Calculated properties

According to r2SCAN+D3(BJ), hexagonal KAgF$_2$ (space group P6$_3$/mmc) (-3% isotropic strain within the (11$\bar{2}$0) plane) has a static k value of 7.

According to DFT (r2SCAN), Ca2Zn3CdSe4Te2 (space group P1) has a static k value of 13.

According to DFT-PBEsol, trigonal Sr$_2$SeH$_2$ (space group P$\bar{3}$m1) has a static k value of 10.

According to DFT-PBEsol, orthorhombic BaSr$_2$CaSe$_4$ (space group Cmmm) (biaxially strained by +1.5% in the (010) plane, cell otherwise fixed) has a static k value of 13.

At the DFT (r2SCAN) level, orthorhombic K$_2$PdSe$_2$ (space group Cmc2$_1$) (constrained to the K$_2$PdS$_2$ lattice) shows a static k value of 8.

At the DFT (r2SCAN) level, orthorhombic SrZrF$_6$ (space group Cmme) shows a static k value of 11.

According to DFT-PBEsol, Li2AgAuTiS4 (space group I222) has a static k value of 9.

At the DFT-PBEsol level, SrCa4O5 (space group C2/m) (+1.6% biaxial strain in the (001) plane) shows a static k value of 19.

At the DFT-PBEsol level, LiTiPtAl (space group F-43m) shows a static k value of 29.

At the DFT (r2SCAN) level, HfSnO4 (space group I-4m2) shows a static k value of 10.

When unstrained SrMoO4 (I41/a) is measured, the static permittivity is 9.49 (ceramic, microwave frequency). According to DFT-PBEsol, monoclinic SrMoO$_4$ (space group C2/c) (constrained to the HgMoO$_4$ lattice) has a static k value of 22.

At the DFT-PBEsol level, tetragonal RbHI$_2$ (space group I4/mcm) shows a static k value of 8.

According to DFT-PBEsol, trigonal Cs$_2$AgRhCl$_6$ (space group P$\bar{3}$m1) (-2% isotropic strain within the (10$\bar{1}$0) plane) has a static k value of 7.

In the lab, TiO2 (phase not stated) shows a static permittivity of 100 (typical value). According to DFT (r2SCAN), monoclinic TiO$_2$ (space group C2/m) has a static k value of 53.

According to DFT-PBEsol, SiN2 (space group Pa-3) has a static k value of 11.

According to DFT (r2SCAN), monoclinic Lu$_2$B$_2$O$_4$SeS (space group Cm) has a static k value of 10.